Calculated properties

Within DFT (r2SCAN), Hf3TaSi8 (C222) (on the lattice of Ti3TaSi8) is found to have a mean distance to the nearest neighbour of 2.517 Å and a mean distance from the Hf site to its 10 nearest neighbours of 2.687 Å.